We ran r2SCAN+rVV10 on Sr$_{3}$Pt$_{4}$Sb$_{4}$ (Immm) and found that its mean Bader atomic volume of strontium is 19.6 Å^3, its mean Bader atomic volume of platinum is 28.6 Å^3 and its mean Bader atomic volume of antimony is 26.6 Å^3.
We ran r2SCAN meta-GGA on ScZr$_{2}$Cu$_{2}$ (P4/mbm) and found that its mean Bader atomic volume of scandium is 14.0 Å^3, its mean Bader atomic volume of zirconium is 18.0 Å^3 and its mean Bader atomic volume of copper is 21.7 Å^3.
We ran r2SCAN meta-GGA on YCuOTe (P4/nmm) and found that its mean Bader atomic volume of yttrium is 13.9 Å^3, its mean Bader atomic volume of copper is 14.1 Å^3, its mean Bader atomic volume of oxygen is 13.3 Å^3 and its mean Bader atomic volume of tellurium is 33.1 Å^3.
We ran r2SCAN meta-GGA on TaCr (P63/mmc) and found that its mean Bader atomic volume of tantalum is 16.8 Å^3 and its mean Bader atomic volume of chromium is 13.4 Å^3.
When Li4ZnMnO6 (C2) is calculated with r2SCAN+U, the mean Bader atomic volume of lithium is 2.9 Å^3, the mean Bader atomic volume of zinc is 7.4 Å^3, the mean Bader atomic volume of manganese is 6.5 Å^3 and the mean Bader atomic volume of oxygen is 12.8 Å^3.
When synchysite-(Ce) (CaCe(CO$_{3}$)$_{2}$F) is calculated with r2SCAN+U, the mean Bader atomic volume of calcium is 12.1 Å^3, the mean Bader atomic volume of cerium is 16.3 Å^3, the mean Bader atomic volume of carbon is 3.0 Å^3, the mean Bader atomic volume of oxygen is 14.5 Å^3 and the mean Bader atomic volume of fluorine is 12.0 Å^3.
We ran r2SCAN meta-GGA on Am$_{2}$O$_{2}$Br (C2/m) and found that its mean Bader atomic volume of americium is 21.3 Å^3, its mean Bader atomic volume of oxygen is 14.0 Å^3 and its mean Bader atomic volume of bromine is 34.5 Å^3.
We ran r2SCAN meta-GGA on Y$_{2}$Al (Cmcm) and found that its mean Bader atomic volume of yttrium is 21.6 Å^3 and its mean Bader atomic volume of aluminum is 34.5 Å^3.
We ran r2SCAN meta-GGA on Y5Co5In (Cmcm) and found that its mean Bader atomic volume of yttrium is 17.3 Å^3, its mean Bader atomic volume of cobalt is 22.8 Å^3 and its mean Bader atomic volume of indium is 25.9 Å^3.
We ran r2SCAN+rVV10 on Tl$_{2}$SeBr$_{2}$Cl$_{4}$ (I4/mmm) and found that its mean Bader atomic volume of thallium is 30.2 Å^3, its mean Bader atomic volume of selenium is 13.9 Å^3, its mean Bader atomic volume of bromine is 31.2 Å^3 and its mean Bader atomic volume of chlorine is 27.5 Å^3.
We ran r2SCAN meta-GGA on SrMg$_{2}$In$_{2}$ (P4/nmm) and found that its mean Bader atomic volume of strontium is 22.8 Å^3, its mean Bader atomic volume of magnesium is 10.2 Å^3 and its mean Bader atomic volume of indium is 48.6 Å^3.
When Sc$_{4}$IrPd$_{2}$Sn (R$\bar{3}$m) is calculated with r2SCAN meta-GGA, the mean Bader atomic volume of scandium is 11.0 Å^3, the mean Bader atomic volume of iridium is 29.1 Å^3, the mean Bader atomic volume of palladium is 24.2 Å^3 and the mean Bader atomic volume of tin is 28.0 Å^3.
When Mg$_{14}$MnCu (P$\bar{6}$m2) is calculated with r2SCAN meta-GGA, the mean Bader atomic volume of magnesium is 15.7 Å^3, the mean Bader atomic volume of manganese is 59.6 Å^3 and the mean Bader atomic volume of copper is 41.1 Å^3.
When CaScAu4Ga2 (R-3m) is calculated with r2SCAN meta-GGA, the mean Bader atomic volume of calcium is 13.0 Å^3, the mean Bader atomic volume of scandium is 10.2 Å^3, the mean Bader atomic volume of gold is 24.6 Å^3 and the mean Bader atomic volume of gallium is 15.9 Å^3.
When ZnGa$_{2}$ (I4/mmm) is calculated with r2SCAN meta-GGA, the mean Bader atomic volume of zinc is 15.0 Å^3 and the mean Bader atomic volume of gallium is 17.3 Å^3.
We ran r2SCAN meta-GGA on Zr3Ni8Pt (R3m) and found that its mean Bader atomic volume of zirconium is 13.0 Å^3, its mean Bader atomic volume of nickel is 12.5 Å^3 and its mean Bader atomic volume of platinum is 19.6 Å^3.
When Ca$_{2}$Ag$_{5}$Zn$_{4}$ (Fmmm) is calculated with r2SCAN meta-GGA, the mean Bader atomic volume of calcium is 15.5 Å^3, the mean Bader atomic volume of silver is 23.5 Å^3 and the mean Bader atomic volume of zinc is 18.4 Å^3.
We ran r2SCAN meta-GGA on La$_{6}$Au$_{2}$CO (P2$_{1}$/c) and found that its mean Bader atomic volume of lanthanum is 25.2 Å^3, its mean Bader atomic volume of gold is 39.0 Å^3, its mean Bader atomic volume of carbon is 18.2 Å^3 and its mean Bader atomic volume of oxygen is 14.5 Å^3.
We ran r2SCAN+rVV10 on Na$_{5}$I$_{4}$Cl (I4/mmm) and found that its mean Bader atomic volume of sodium is 10.1 Å^3, its mean Bader atomic volume of iodine is 53.9 Å^3 and its mean Bader atomic volume of chlorine is 42.0 Å^3.
We ran r2SCAN meta-GGA on MgGa$_{6}$Sn (Amm2) and found that its mean Bader atomic volume of magnesium is 6.8 Å^3, its mean Bader atomic volume of gallium is 20.3 Å^3 and its mean Bader atomic volume of tin is 26.7 Å^3.
When Gd$_{3}$TaO$_{7}$ (Cmcm) is calculated with r2SCAN meta-GGA, the mean Bader atomic volume of gadolinium is 14.5 Å^3, the mean Bader atomic volume of tantalum is 8.8 Å^3 and the mean Bader atomic volume of oxygen is 13.8 Å^3.
We ran r2SCAN meta-GGA on KBaHg$_{6}$ (P$\bar{6}$m2) and found that its mean Bader atomic volume of potassium is 20.5 Å^3, its mean Bader atomic volume of barium is 27.9 Å^3 and its mean Bader atomic volume of mercury is 32.0 Å^3.
When TbPS (Pnma) is calculated with r2SCAN meta-GGA, the mean Bader atomic volume of terbium is 15.5 Å^3, the mean Bader atomic volume of phosphorus is 20.8 Å^3 and the mean Bader atomic volume of sulfur is 24.1 Å^3.
When BaGaAsF (P4/nmm) is calculated with r2SCAN meta-GGA, the mean Bader atomic volume of barium is 25.6 Å^3, the mean Bader atomic volume of gallium is 18.4 Å^3, the mean Bader atomic volume of arsenic is 30.4 Å^3 and the mean Bader atomic volume of fluorine is 15.5 Å^3.
When Cu$_{2}$HfTeSe$_{2}$ (C2/m) is calculated with r2SCAN meta-GGA, the mean Bader atomic volume of copper is 14.3 Å^3, the mean Bader atomic volume of hafnium is 13.9 Å^3, the mean Bader atomic volume of tellurium is 35.9 Å^3 and the mean Bader atomic volume of selenium is 27.4 Å^3.
When Sc$_{3}$Mg$_{4}$Pd$_{4}$ (Immm) is calculated with r2SCAN meta-GGA, the mean Bader atomic volume of scandium is 12.3 Å^3, the mean Bader atomic volume of magnesium is 7.8 Å^3 and the mean Bader atomic volume of palladium is 35.4 Å^3.
We ran r2SCAN meta-GGA on La3Pt2Sn4 (C2/m) and found that its mean Bader atomic volume of lanthanum is 23.8 Å^3, its mean Bader atomic volume of platinum is 27.9 Å^3 and its mean Bader atomic volume of tin is 27.9 Å^3.
We ran r2SCAN meta-GGA on DyRh2Si2 (I4/mmm) and found that its mean Bader atomic volume of dysprosium is 15.7 Å^3, its mean Bader atomic volume of rhodium is 18.6 Å^3 and its mean Bader atomic volume of silicon is 13.9 Å^3.
We ran r2SCAN+U on KFeAs$_{2}$O$_{7}$ (P$\bar{1}$) and found that its mean Bader atomic volume of potassium is 20.1 Å^3, its mean Bader atomic volume of iron is 7.6 Å^3, its mean Bader atomic volume of arsenic is 7.9 Å^3 and its mean Bader atomic volume of oxygen is 15.8 Å^3.
When SrHf$_{4}$Se$_{8}$ (R$\bar{3}$m) is calculated with r2SCAN+rVV10, the mean Bader atomic volume of strontium is 19.5 Å^3, the mean Bader atomic volume of hafnium is 13.5 Å^3 and the mean Bader atomic volume of selenium is 34.4 Å^3.
We ran r2SCAN+rVV10 on Ce$_{2}$(C$_{3}$H$_{2}$O$_{6}$)$_{3}$·6H$_{2}$O (R32) and found that its mean Bader atomic volume of cerium is 16.6 Å^3, its mean Bader atomic volume of hydrogen is 1.6 Å^3, its mean Bader atomic volume of carbon is 4.7 Å^3 and its mean Bader atomic volume of oxygen is 16.1 Å^3.
We ran r2SCAN meta-GGA on CaIrGa$_{3}$Al (Pmma) and found that its mean Bader atomic volume of calcium is 13.9 Å^3, its mean Bader atomic volume of iridium is 26.3 Å^3, its mean Bader atomic volume of gallium is 19.1 Å^3 and its mean Bader atomic volume of aluminum is 12.8 Å^3.